With r2SCAN, we obtain for one extra Ag atom in CHf (Fm-3m, #225) (kick-out configuration on an C site) a Bader charge on Ag of -0.77 e, an atomic magnetic moment of silver of 0 μB, an Ω_rel of 26.8 Å3, a nearest Ag–C separation of 2.50 Å and a nearest Ag–Hf separation of 2.55 Å.

With r2SCAN, we obtain for an extra Ag atom in amorphous Pd80Si20 (relaxed from the largest voids, mean over sites) (remark: a learned potential made the glass) a net Bader charge on Ag in the relaxed resting position of 0.10 e, a Bader volume of Ag at rest of 15.5 Å3, an Ag magmom, relaxed site of 0 μB and a shortest interatomic distance from Ag after relaxation of 2.60 Å.